Computed values

YV2Fe5Co5 (space group Imm2, orthorhombic)
functional: r2SCAN meta-GGA
cobalt 3d occupation number per atom: 7.8
occupied Co 3d band center relative to the Fermi level: -2.58 eV

ZrNiAuAl (space group P63mc, hexagonal)
functional: r2SCAN meta-GGA
average volume per atom: 16.4 Å³ per atom

Li2YReN4 (space group C2)
functional: r2SCAN meta-GGA
formation energy from the elements: -0.91 eV/atom

Mg7Ga (space group P-6m2, hexagonal)
functional: r2SCAN meta-GGA
imaginary part of the interband dielectric function at 0.5 eV: 156
imaginary part of the interband dielectric function at 0.75 eV: 128
imaginary part of the interband dielectric function at 1 eV: 74
imaginary part of the interband dielectric function at 1.25 eV: 48
imaginary part of the interband dielectric function at 1.5 eV: 39
imaginary part of the interband dielectric function at 2 eV: 14